DFT results

Q: What does HSE06-D3//r²SCAN+rVV10 give for CF₂ on α-quartz SiO₂(101̄0) bearing 7.6 vicinal silanols per nm² (coverage 0.76 per nm², reacted: CHOF2 (with OH from the surface, on Si)) (remark: the same calculation in r2SCAN+rVV10 missed its lab check; other products may be lower)?
A: The ΔE_ads, reactive, from the gas phase (exothermic < 0) is -1.18 eV.

Task: estimate the HSE06 result for a defect pair of a boron-on-silicon substitution and a fluorine-on-carbon substitution in 4H-silicon carbide in No. 186 (4H polytype, charge +1, spin 1/2, on the hexagonal site of Si and the quasi-cubic site of C, about C1 symmetry, nucleus: Si with 3 C at 1.84 to 1.85 Å, with the most spin) (remark: this charge is never the stable one; the isotropic part lacks core polarization).
Answer: ²⁹Si Fermi contact term -267 MHz and anisotropic part b of the silicon-29 hyperfine interaction (where A∥ = a + 2b) -58.5 MHz

Task: estimate the LDA result for layered hexagonal (held flat) Al0.75Sc0.25N with Zr on 6.25% of the cation sites and compensating vacancies on 2.08% of the cation sites (clamped to the wurtzite phase's (0001) plane at -3% biaxial strain, one quasi-random Al32Sc12Zr3N48 cell) (remark: not checked against measurements).
Answer: a-axis lattice constant 3.162 Å and lattice constant c 4.587 Å

Q: What does PBEsol give for the band of the Si-H stretch of SiH bonded to two Cl and Si (one mode per cell) at the reacting site after the step SiHCl3(g) → SiHCl2* + Cl* (at two neighbouring top atoms (bare Si and bare Si)) on H/Si(111) (H-capped everywhere but the reacting site) (1.2 nm² per periodic cell) (remark: not checked against measurements; the product may have lower forms)?
A: The infrared band strength per cell for out-of-plane polarisation is 1.2 km/mol.

Q: What does PBEsol give for Al(111) with 25% of its top-layer atoms replaced by Mo (remark: the added element's arrangement is assumed)?
A: The εd (surface-layer Mo, EF = 0) is -0.06 eV.

Task: estimate the harmonic transition-state theory on r²SCAN+rVV10//rev-vdW-DF2 result for the surface reaction Rh(cyclo[CH₂CHCHCHCHCH])_ads → Rh_ads + cyclo[CH₂CHCHCHCHCH]_ads on Rh(211) (remark: the same calculation in rev-vdW-DF2 missed its lab check on barriers; an adsorbate's ring lies on the surface, and has nearly left its metal; the slab's lower magnetic state isn't used).
Answer: lg(k_fwd/s⁻¹) at 200 °C 6.0, lg(k_fwd/s⁻¹) at 300 °C 7.2 and lg(k_fwd/s⁻¹) at 400 °C 8.0

Q: What does PBEsol with a finer k-mesh on r²SCAN+rVV10 geometries give for a short-circuited Ru(0001)/wurtzite Al₀.₆₇Sc₀.₃₃N(0001)/Ru(0001) capacitor (8 cation planes thick, ordered alloy with zigzag chains of the rarer cation, hcp Ru strained to fit the film, abrupt single-domain model, with 1 N added for each outermost cation at its top interface, at the bottom electrode) (remark: the same calculation in r2SCAN+rVV10 missed its lab check; includes any change in the interface's bonding)?
A: The electron barrier with polarization pointing away from the electrode minus that with it pointing toward the electrode is -0.04 eV.

Task: estimate the r2SCAN result for oxygen vacancy near the a-ZrO₂/a-SiO₂ interface (depth 3.0 Å in a-ZrO₂ from interface 2, site with 4 Zr bonds, Fermi level at the a-ZrO₂ valence-band maximum, referenced to O₂ molecules) (remark: one site in one model; a lower structure may be missing; not checked against measurements).
Answer: E_f (q = +2) -1.84 eV

Task: estimate the PBEsol result for the band of the O-H stretch of OH bonded to two Zn (one mode per cell) at the reacting site after the step O-H* + O-AlMe2* → (O)2AlMe* + CH4 (earlier: AlMe3 monomer binds at O-H and loses Me as CH4) on a-InGaZnO₄ with 6.9 surface OH sites per nm² (1.2 nm² per periodic cell) (remark: one small patch, and a learned potential made the glass; another conformer than in r2SCAN+rVV10; the product may have lower forms).
Answer: average bond length for the stretching mode 0.978 Å

Q: What does RPBE//r²SCAN+rVV10 give for the reaction In* + 3 F* + 3 Htfac(g) → In vacancy + In(tfac)3(g) + 3 HF(g) (tfac = trifluoroacetylacetonate) at a top In atom (originally bonded to 6 F) on InF₃(011̄2) slab (1.17 nm² slab cell) (remark: r2SCAN+rVV10 missed its lab check on which materials etch)?
A: The total reaction energy per atom removed is 2.69 eV.

Q: What does rev-vdW-DF2//r²SCAN+rVV10 give for the reaction NH2(surface) + HBr(g) → Br(surface) + NH3(g) on Br-substituted GaN(0001) (1.0 NH₂ replaced per nm², top Ga initially 75% NH₂-capped and 25% NH₃-capped) (1.05 nm² slab cell) (remark: not checked against measurements; the polar slab has an unscreened field)?
A: The mean reaction energy between zero coverage and this coverage is -1.23 eV.

Q: What does PBE0-D3(BJ)/SMD//B3LYP-D4 give for silicon–hydrogen bond cleavage by the NH₂O⁻ ion in water for silicon modeled as a SiH₂(SiH₃)-H cluster (3 extra explicit H2O, [etchant] = 1 M, associative pathway) (remark: this method missed its lab check; the change with temperature is unreliable)?
A: The decadic logarithm of the Eyring–Polanyi rate per bond in s⁻¹ at 80 °C with etchant at 1 mol dm⁻³ is 1.8.

Task: estimate the RPBE//r²SCAN+rVV10 result for (010)-oriented α-MoO₃ with 7.0 HBr/nm² adsorbed on a previously adsorbate-free surface (1.29 nm² slab cell) (remark: a rebuilt layer, which a real surface needn't reach; the slab may be too thin).
Answer: ΔV_vac relative to the unmodified surface, referenced to the bulk-like potential in the slab interior -1.31 eV

Task: estimate the HSE06 result for a Ga dangling bond (backed by three N) with added NH2 near the interface of SiO2 on the polar faces of Al0.25Ga0.75N (0.6 Å into the Al0.25Ga0.75N from interface 1, the metal face, (0001), of Al0.25Ga0.75N against SiO2) (remark: one site in one model; the site was built around H, so may be tight; a lower structure may be missing; its depth differs with its charge; not checked against measurements).
Answer: NH₂ binding energy (positive = bound) vs. the free radical, charge state +1 before and after 1.12 eV

Task: estimate the HSE06 result for an osmium-on-zirconium substitution in baddeleyite (zirconium dioxide) (charge -3, spin 1/2, about C1 symmetry, nucleus: O with 1 Os at 2.08 Å and 3 Zr at 2.11 to 2.23 Å, 2.08 Å from the atom with the most spin) (remark: this charge is never the stable one).
Answer: smallest-magnitude principal value of the ¹⁷O hyperfine tensor 1.45 MHz, ¹⁷O principal hyperfine coupling constant (middle by magnitude) 5.01 MHz, ¹⁷O HFC principal value Aii (greatest in magnitude) -5.84 MHz and core spin-polarisation contribution to A_iso(¹⁷O) 0.73 MHz

Task: estimate the r²SCAN on HSE06 geometries result for a defect pair of a lutetium-on-hafnium substitution and a tin-on-hafnium substitution in monoclinic hafnia (charge +1, spin 1, about C1 symmetry, nucleus: O with 1 Sn at 2.01 Å, 1 Hf at 2.10 Å, 1 O at 2.26 Å and 1 Lu at 2.38 Å, 2.98 Å from the atom with the most spin).
Answer: e²qQ/h for ¹⁷O 5.99 MHz and atomic spin population (Voronoi partitioning) 0.352 electrons